First-principles data

transition-state theory on r²SCAN+rVV10 run on amorphous Al2O3 with 7.2 OH/nm², reaction [C2H5O]* + HfCl4 → Cl* + [C2H5O]HfCl3 at a full inhibitor layer of ethanol (bound by EtOH + OH* → C2H5O* + H2O; 5.4 per nm²), A = 1.11 nm², P = 10 Pa (remark: not checked against measurements; from a constrained structure, not a true saddle; one patch of a glass that a learned potential made; the slab has a lower form; with estimated vibrations) finished: Arrhenius activation energy of the reaction from the adsorbed state at 250 °C = 0.51 eV, log10 of the prefactor of the reaction from the adsorbed state in s⁻¹ at 250 °C = 13.1, log10 of the forward rate constant from the adsorbed state (s⁻¹) at 250 °C = 8.2, log10 of the reaction probability at 250 °C = -0.4
transition-state theory on HSE06-D3(BJ)//r²SCAN+rVV10 run on OCH3-terminated α-cristobalite SiO2(101) (4.9 OCH3/nm²), reaction OMe* + BuSH → SBu* + MeOH (BuSH = butanethiol), A = 1.63 nm², P = 10 Pa (remark: r2SCAN+rVV10 missed its lab check on sticking probabilities) finished: Arrhenius activation energy of the reaction from the adsorbed state at 250 °C = 1.94 eV, log10 of the forward rate constant from the adsorbed state (s⁻¹) at 250 °C = -7.5, common logarithm of the rate coefficient for the reverse process (per second) at 250 °C = -3.3, log10 of the reaction probability at 250 °C = -20.8
transition-state theory on r²SCAN+rVV10 run on amorphous Si2N2O slab bearing NH2 (1.7 nm⁻²), OH (3.4 nm⁻²) and NH (3.4 nm⁻²), reaction N-H* + GeCl4 → N-GeCl3* + HCl, A = 1.18 nm², P = 10 Pa (remark: this method missed its lab check on sticking probabilities; includes a surface proton's move; its edge-sharing tetrahedra may be unusually reactive; one patch of a glass that a learned potential made; the slab has a lower form) finished: Arrhenius activation energy of the reaction from the adsorbed state at 250 °C = 0.66 eV, log10 of the prefactor of the reaction from the adsorbed state in s⁻¹ at 250 °C = 12.7, log10 of the forward rate constant from the adsorbed state (s⁻¹) at 250 °C = 6.3
transition-state theory on rev-vdW-DF2//r²SCAN+rVV10 run on amorphous TiO2 with 4.1 OH/nm², reaction O-H* + Ru(chd)(CO)3 → O-Ru(CO)3(chd·H)* (Ru(chd)(CO)3 = tricarbonyl(1,3-cyclohexadiene)ruthenium), A = 1.46 nm², P = 10 Pa (remark: this method missed its lab check on sticking probabilities; one patch of a glass that a learned potential made) finished: Arrhenius activation energy of the reaction from the adsorbed state at 250 °C = 0.82 eV, log10 of the forward rate constant from the adsorbed state (s⁻¹) at 250 °C = 4.0, common logarithm of the rate coefficient for the reverse process (per second) at 250 °C = 5.7, log10 of the forward turnover frequency in s⁻¹ at 250 °C, neglecting the reverse reaction = -3.2